Simulation summary

WC predicts that the (010) facet of Ir2Rh3 (P21/m, monoclinic) (7.6 Å thick) (remark: doubtful: it includes the strain energy of another functional's geometry) has a specific surface energy of 3.05 J/m².
DFT (PBEsol) predicts that the (11-20) facet of SrHOBr (P63mc, hexagonal) (6.2 Å thick) has a calculated smallest valence-to-conduction band gap at the same k-point of 4.025 eV.
r2SCAN meta-GGA gives Pd9Cu2Zn (P4/mmm, tetragonal) a lattice parameter a of 3.851 Å and a lattice constant c of 11.53 Å.
HSE06 hybrid DFT gives the (11-20) facet of InGa2B2P5 (R3m, rhombohedral) (5.4 Å thick) (remark: doubtful: the cells may differ in a second way, such as a distortion that only some of them made, so their differences needn't come from the stated change) a specific surface energy of 0.47 J/m².